First-principles data

compound, symmetry, theory, remark, net moment [μB/atom]
Ca2N, R-3m, vdW-DF-cx, -, 0.00
CuNi3O6, "P-1, triclinic", r2SCANh, the magnetic order is undecided, 0.10
Laves phase CsBi2, "Fd-3m, cubic", r2SCAN meta-GGA, -, 0.00
Li2MnF6, "P42/mnm, tetragonal", r2SCAN+U, the magnetic order is undecided, 0.33
LiPd2Sb, Fm-3m, r2SCAN+rVV10, -, 0.00
Y6Ga2N, Fm-3m, r2SCAN meta-GGA, -, 0.00
VCo, "Pm-3m, cubic", r2SCAN meta-GGA, -, 0.98
KTlBr4, "Pnna, orthorhombic", HSE06 hybrid DFT, -, 0.00